Within r2SCAN meta-GGA, HfCu2 [P6/mmm] is found to have a calculated density of 11.48 g/cm³, a formation energy with respect to competing phases of 41 meV per atom, a cohesive energy of the solid of 4.88 eV per atom and a density of states at the Fermi energy of 0.41 per eV per atom. AlRe₅WV₃ [No. 99] was studied in r2SCAN meta-GGA, where its total magnetic moment per atom equals 0.00 μB/atom. a (001)-oriented CaB₂O₄ surface [No. 60] was studied in r²SCAN+rVV10, where its ionisation energy I at the semilocal level equals 6.49 eV and its E_vac − E_CBM (semilocal DFT) equals 0.52 eV. Within HSE06 hybrid DFT, AgSr₄LiAs₂Se₂ [No. 59] is found to have a theoretical E_gap of 1.48 eV. a (013)-oriented Pt₆Cu₅LiO₁₂ surface [No. 10] was studied in r2SCAN meta-GGA (remark: on (013), O next to Pt, H to O), where its DFT-r2SCAN energy of side-by-side H₂O dissociation products equals -1.36 eV. Al₅BeZn₅Mg₄Li₄NaTe₂₀ [No. 82] was studied in HSE06 hybrid DFT, where its theoretical band gap including spin-orbit coupling equals 2.52 eV. TiGdNaO₄ [No. 57] was studied in PET-OMat corrected by r²SCAN, by classical dynamics (remark: an upper limit), where its log10 Na self-diffusivity (or upper limit) in MD simulations with a DFT-corrected force field at T = 600 K and 2% Na-site vacancy concentration equals -6.80 cm²/s and its base-10 logarithm of the partial ionic conductivity of sodium at 600 K with 2% of Na sites unoccupied (value or upper bound) equals -2.27 log₁₀ of S/cm. NaSb₂F₉ [No. 158] was studied in HSE06 hybrid DFT, where its theoretical minimum direct band gap equals 5.90 eV and its theoretical band gap including spin-orbit coupling equals 5.70 eV. a (21-30)-oriented Nb₅Ge₃B surface [No. 193] was studied in r2SCAN meta-GGA, where its work function equals 4.50 eV. The (0001) surface of PbHf3N2 [P63/mmc] was studied in r2SCAN meta-GGA, where its surface energy per unit area equals 1.07 J/m2. Within r²SCAN+rVV10, Ti3Te2S4 [P-3m1] is found to have a total magnetic moment per atom of 0.00 μB/atom. Within r2SCAN meta-GGA, a (100)-oriented Mg₂Cu₆Li₂Na₂As₄S₁₃ surface [No. 23] is found to have a surface energy per unit area of 0.45 J/m2. Within r2SCAN meta-GGA, a (001)-oriented AlNi₂NaO₆ surface [No. 12] (NSP calculation) (remark: may be polar) is found to have a surface energy per unit area of 1.08 J/m2. LiAlC [P4/nmm] was studied in TASK, where its theoretical smallest vertical gap minus fundamental gap at the TASK level equals 0.38 eV. Sn₄Hg₅PbLi₁₀Te₂₀ [No. 82] was studied in r²SCAN+rVV10, where its incompressibility equals 29 GPa. a (001)-oriented BePd₂Li₂ surface [No. 71] was studied in RPA, on RPBE's structures, where its E_ads(H) from the RPA equals 0.06 eV, its RPA adsorption energy of CO equals -0.28 eV and its RPA adsorption energy of H relative to that of CO equals 0.34 eV. Within r²SCAN+rVV10, the (001) surface of Ni11Ge3S2 [I4/mmm] is found to have a work function of 5.31 eV. Nb₈Al₇MgSr₁₅KO₄₈ [No. 160] was studied in r2SCAN meta-GGA, where its Young's modulus equals 267 GPa. Within DFT (PBEsol), In₄Mo₆Ti₄Cs [No. 123] is found to have a cell volume per atom of 21.6 Å3/atom. Within r2SCAN meta-GGA, MoO₃ [No. 197] is found to have a shear modulus of 32 GPa and a Young's modulus of 76 GPa. Within DFT (PBEsol), a (10-11)-oriented Ni₂MgLi₂ surface [No. 166] (NSP calculation) is found to have a work function of 2.80 eV. PdRe₄Mo₈Sb₂ [No. 139] was studied in r2SCAN meta-GGA, where its total magnetic moment per atom equals 0.00 μB/atom. Y₃Rb₃Se₄S₂ [No. 63] (carriers: holes) was studied in HSE06 with spin-orbit coupling where it matters, averaged at 300 K, over all directions, where its average effective mass of holes with the HSE06 hybrid functional equals 0.80 m₀. CrSn2O4(PO4)2 [P21/c] was studied in r²SCAN+rVV10, where its incompressibility equals 55 GPa.